Simulation summary

crystal & method & avg. NN distance at the Ni site (8 neighbors) [angstrom] \\
\hline
monoclinic NiCo2Se4 & DFT (r2SCAN) & 2.541 \\